Simulation summary

## tetragonal FeMn2Si (P4/mmm), in the unit cell of Mn2FeZn
PBEsol+DMFT results
largest lasting moment of a d shell in the paramagnet: 2.103 μB
largest instantaneous moment of a d shell: 2.453 μB